Computed values

When a neutral oxygen-site vacancy in TiVO3 (R-3, #148) is calculated with r2SCAN, the total magnetic moment change ΔM upon vacancy formation is 0.00 μB.
We ran PBEsol on a neutral magnesium-site vacancy in MgCoIr (Cmcm, #63) and found that its total magnetic moment change ΔM upon vacancy formation is 0.61 μB.
When a neutral Si vacancy in Si33C31 (Pm) is calculated with r2SCAN, the total magnetic moment change ΔM upon vacancy formation is 0.00 μB.
When a neutral oxygen-site vacancy in orthorhombic aluminum molybdate is calculated with r2SCAN, the total magnetic moment change ΔM upon vacancy formation is 0.00 μB.
When a neutral N vacancy in Be5TiN4 (Pmma) is calculated with r2SCAN, the total magnetic moment change ΔM upon vacancy formation is 1 μB.
We ran r2SCAN on a neutral O vacancy in Ta12MoO33 (C2) and found that its total magnetic moment change ΔM upon vacancy formation is 0.33 μB.
When a neutral boron-site vacancy in Al3BN4 (Pmn21, #31) is calculated with r2SCAN, the total magnetic moment change ΔM upon vacancy formation is 3 μB.
When a neutral N vacancy in Ca2Mn2N3 (C2/m) is calculated with r2SCAN, the total magnetic moment change ΔM upon vacancy formation is 0.74 μB.
We ran r2SCAN on a neutral dysprosium-site vacancy in DyRuSi2 (Pbcm, #57) (remark: 4f moments left out) and found that its total magnetic moment change ΔM upon vacancy formation is 0.00 μB.
We ran r2SCAN on a neutral nitrogen-site vacancy in Ca2HfZrN4 (P2/m, #10) and found that its total magnetic moment change ΔM upon vacancy formation is 0.00 μB.
We ran r2SCAN on a neutral Ti vacancy in MgTi3O6 (R3) and found that its total magnetic moment change ΔM upon vacancy formation is -3.99 μB.
We ran r2SCAN on a neutral copper-site vacancy in Cs6Cu12ScTi2Mo2ReTe8Se12S4 (C2, #5) and found that its total magnetic moment change ΔM upon vacancy formation is 1 μB.
We ran r2SCAN on a neutral O vacancy in Ba2HfZrO6 (Fm-3m) and found that its total magnetic moment change ΔM upon vacancy formation is 0.00 μB.
We ran r2SCAN on a neutral carbon-site vacancy in Zr4TlC2 (P63/mmc, #194) and found that its total magnetic moment change ΔM upon vacancy formation is 0.63 μB.
When a neutral bismuth-site vacancy in Bi2S3 (bismuth sulfide) (R-3m, #166) is calculated with r²SCANh, the total magnetic moment change ΔM upon vacancy formation is 1 μB.
We ran r2SCAN on a neutral oxygen-site vacancy in La2TiRuO6 (P21/c, #14) and found that its total magnetic moment change ΔM upon vacancy formation is 0.00 μB.
When a neutral nitrogen-site vacancy in Be3AlN3 (P63/mmc, #194) is calculated with r2SCAN, the total magnetic moment change ΔM upon vacancy formation is 1 μB.
When a neutral Si vacancy in Gd8Si4O19 (P21) is calculated with r2SCAN, the total magnetic moment change ΔM upon vacancy formation is 0.00 μB.
We ran r²SCAN+U on a neutral manganese-site vacancy in CaMn2(P2O7)2 (P1, #1) and found that its total magnetic moment change ΔM upon vacancy formation is 3 μB.
When a neutral molybdenum-site vacancy in Mo3(P2O7)2 (P-1, #2) is calculated with r2SCAN, the total magnetic moment change ΔM upon vacancy formation is 3.69 μB.
When a neutral selenium-site vacancy in Ba2HgSe2 (P4/nmm, #129) is calculated with r²SCAN+rVV10, the total magnetic moment change ΔM upon vacancy formation is 0.00 μB.
We ran r2SCAN on a neutral oxygen-site vacancy in Ba2CuNbO6 (Fm-3m, #225) and found that its total magnetic moment change ΔM upon vacancy formation is 0.91 μB.
We ran r2SCAN on a neutral oxygen-site vacancy in Pb3CdRu4O14 (R-3m, #166) and found that its total magnetic moment change ΔM upon vacancy formation is 0.16 μB.
When a neutral copper-site vacancy in CsRbCuAs (Pmn21, #31) is calculated with r2SCAN, the total magnetic moment change ΔM upon vacancy formation is 0.00 μB.